DFT results

LiMoOF4 in No. 85 was studied in r²SCAN+U+rVV10, where its magnetic moment per atom equals 0.00 μB/atom.

Within r²SCAN+rVV10, rubidium tetraiodozincate in No. 11 is found to have a magnetic moment per atom of 0.00 μB/atom.

Ba2YAlO5 in No. 11 was studied in r2SCAN meta-GGA, where its magnetic moment per atom equals 0.00 μB/atom.

MnFeNi2B4 in Pmm2 was studied in r2SCAN meta-GGA (remark: the magnetic order is undecided), where its magnetic moment per atom equals 0.00 μB/atom.

Within r2SCAN meta-GGA, Hg3Ta4O12 in R3m is found to have a magnetic moment per atom of 0.00 μB/atom.

LiC6 in P-6m2 was studied in r2SCAN meta-GGA, where its magnetic moment per atom equals 0.00 μB/atom.

Hf2Zr6Ta2O21 in Ima2 was studied in r2SCAN meta-GGA, where its magnetic moment per atom equals 0.00 μB/atom.

LiScIrH6 in No. 216 was studied in r2SCAN meta-GGA, where its magnetic moment per atom equals 0.00 μB/atom.

Zr3C2Cl2 in R-3m was studied in r2SCAN meta-GGA, where its magnetic moment per atom equals 0.00 μB/atom.

Within r²SCAN+rVV10, YMg3Pd4GeSb3 in P-43m is found to have a magnetic moment per atom of 0.00 μB/atom.

Within r2SCAN meta-GGA, Sc2TcAu in No. 225 is found to have a magnetic moment per atom of 0.00 μB/atom.

NiZnGa2 in P42/mnm was studied in r2SCAN meta-GGA, where its magnetic moment per atom equals 0.00 μB/atom.